MgCdIn2I6 (011) in P2_1/m, #11 | r²SCAN+rVV10 | γ_surf 0.26 J/m2